Compound & Symmetry & Method & Reflectance at 450 nm [%] & Reflectance at 550 nm [%] & Reflectance at 633 nm [%] & Reflectance at 650 nm [%] \\
\hline
orthorhombic HfTi$_{3}$ & Pmmn, orthorhombic & DFT (r2SCAN) & 58 & 59 & 60 & 59 \\
tetragonal Hf$_{11}$Ga$_{10}$ & I4/mmm, tetragonal & DFT (r2SCAN) & 47 & 54 & 55 & 55 \\
orthorhombic BaLaNi$_{2}$ & Amm2, orthorhombic & DFT (r2SCAN) & 53 & 52 & 51 & 51 \\
Pt5AuZn2 & Pbam & DFT (r2SCAN) & 60 & 70 & 63 & 62 \\
orthorhombic MgNi$_{2}$In$_{2}$ & Pmmn, orthorhombic & DFT (r2SCAN) & 47 & 41 & 58 & 60 \\
orthorhombic Ca$_{3}$Zn$_{3}$Ga$_{2}$ & Cmcm, orthorhombic & DFT (r2SCAN) & 55 & 61 & 63 & 63 \\
monoclinic ScPt$_{5}$ & C2/m, monoclinic & DFT (r2SCAN) & 58 & 59 & 60 & 61 \\
orthorhombic Zr$_{3}$SiC & Cmcm, orthorhombic & DFT (r2SCAN) & 44 & 45 & 44 & 44 \\
cubic Mn$_{2}$RuSi & F$\bar{4}$3m, cubic & DFT (r2SCAN) & 52 & 49 & 51 & 51 \\
K6Hg2O & Fm-3m & DFT (r2SCAN) & 11 & 55 & 70 & 72 \\
tetragonal Ag$_{5}$Te$_{4}$ & I4/m, tetragonal & DFT (r2SCAN) & 35 & 40 & 34 & 33 \\
BaPd2AsP & I4/mmm & DFT (r2SCAN) & 34 & 40 & 41 & 41 \\